DFT results

formula, space group, case, theory, remark, result
tetragonal Ag8Al, I4/mmm, -, r2SCAN meta-GGA, -, formation energy 0.0 eV per atom
monoclinic Hf4ZrS8Te2, C2/m, at 2 GPa, vdW-DF, -, calculated band gap 0.0 eV
tetragonal Rb2SbSeCl5, I4mm, -, HSE06 hybrid DFT, -, calculated smallest direct gap 1.188 eV; median energy of the optical transitions 8.842 eV
In5As3S3, Pmm2, -, GGA-PBEsol, -, onset of strong absorption (10 per μm) 1.939 eV; reflectance at 589 nm 34.20 %; refractive index at 589 nm 3.686; extinction coefficient at 589 nm 0.672; refractive index at 193 nm 1.335; extinction coefficient at 193 nm 2.161
monoclinic MoRhCo, P21/m, -, HSEsol, -, density of states within about 0.2 eV of the Fermi level 0.605 states/eV per atom
Heusler FeCo2In, Fm-3m, -, SCAN, -, net magnetic moment 1.4 μB per atom
Mn6ZnSiN2, P4/mmm, -, r2SCAN meta-GGA, doubtful, formation energy -0.3 eV per atom
hexagonal Ru2B3, P63/mmc, "biaxially strained by +2% in the (11-20) plane, cell otherwise fixed", GGA-PBEsol, -, "density of states within about 0.2 eV of the Fermi level 0.221 states/eV per atom; energy relative to the unstrained cell 18.27 meV/atom; mean in-plane stress, positive in tension 15.35 GPa"
rhombohedral CB4Cl6O, R3m, +3% [0001]/[11-20] shear strain, DD-RSH-CAM, -, calculated smallest direct gap 7.781 eV
trigonal Y2H2FBr3, P3m1, -, PET-MAD-S 1.6+D3(BJ) (machine-learned potential), -, formation energy -2.2 eV per atom
orthorhombic TiTaCo5Pt, Pmm2, -, GGA-PBEsol, -, formation energy -0.4 eV per atom
hexagonal Ti4AlC2O, P-6m2, -, r2SCAN meta-GGA, -, density of states within about 0.2 eV of the Fermi level 0.360 states/eV per atom; shear modulus (Hill average) 140.3 GPa; Young's modulus (Hill average) 334.9 GPa; elastic constant C11 390.3 GPa; elastic constant C12 82.72 GPa; elastic constant C13 82.99 GPa
monoclinic C3H3BrN2S3, P21/m, (001)-plane biaxial strain: -1.5%, rVV10, -, volume 16 Å³ per atom
monoclinic Hf5Ti3Cr6, Pm, -, r2SCAN meta-GGA, -, density 9.873 g/cm³; mean distance to the nearest neighbour 2.542 Å; lattice constant a 7.184 Å; lattice constant b 3.137 Å; lattice constant c 10.20 Å; β of the conventional cell 99.36 °
trigonal Ru2NiCu5, P3m1, -, DFT-LDA, -, density of states within about 0.2 eV of the Fermi level 0.838 states/eV per atom
tetragonal Au4Cu3Li, I4/mmm, -, GGA-PBEsol, without LO-TO splitting, highest zone-center phonon frequency 407 cm⁻¹
Sc4BiSe3, Pmmm, -, DFT-LDA, -, density of states within about 0.2 eV of the Fermi level 0.581 states/eV per atom
Bi2GeN2O2, P-3m1, -, HSEsol, -, calculated band gap 1.7 eV
HfIr8, I4/mmm, -, r2SCAN meta-GGA, -, volume 15 Å³ per atom
TaIr3Al2, P4/mmm, at 20 GPa, r2SCAN meta-GGA, -, lattice constant a 2.856 Å; lattice constant c 9.790 Å; density 16.88 g/cm³; mean distance to the nearest neighbour 2.558 Å; shortest distance from Al to its first shell of neighbours 2.516 Å; longest distance from Al to its first shell of neighbours 2.527 Å
triclinic Ge3SbO4F3, P1, same cell size and shape as Ge3PO4F3, GGA-PBEsol, -, mean electron effective mass 1.46 electron masses
monoclinic K3LuH2F4, C2/m, -, GGA-PBEsol, doubtful, hole mass (harmonic mean over directions) 1.630 m_e
orthorhombic Ti3SiC, Cmcm, -, HSE06 hybrid DFT, without LO-TO splitting, highest zone-center phonon frequency 652 cm⁻¹
L12 Pt3Sn, Pm-3m, +2% strain applied along the [111] axis, r2SCAN meta-GGA, -, "density of states within about 0.2 eV of the Fermi level 0.290 states/eV per atom; mean Fermi velocity 3.130 10⁵ m/s; energy relative to the unstrained cell 3.789 meV/atom; uniaxial stress, positive in tension 3.786 GPa"